Calculated properties

formula  symmetry  method  result
Cs1 Cu1 F4  I4/mcm, #140  r2SCAN+U  density 3.85 g/cm³; energy above competing phases 59 meV/atom
Cu2 O4 Ti1  P2<sub>1</sub>/c, #14  DFT-r2SCAN  density 5.02 g/cm³; cohesive energy 5.19 eV/atom
HgCd2BeTe4  Cmc21  r2SCAN+rVV10  density 6.31 g/cm³; cohesive energy 2.55 eV/atom
Hf1 O6 Ti2  Pbcn, #60  r2SCAN+rVV10  density 6.58 g/cm³; energy above competing phases 1 meV/atom; cohesive energy 7.27 eV/atom